HSE06 gives LaMn<sub>2</sub>Si<sub>2</sub>N (Cmmm) (uniaxially strained by +1% along [100]) a net spin moment of 0.0 μ_B/atom.
AM05 gives ScPtCo<sub>2</sub> (P4/mmm) a net spin moment of 0.7 μ_B/atom.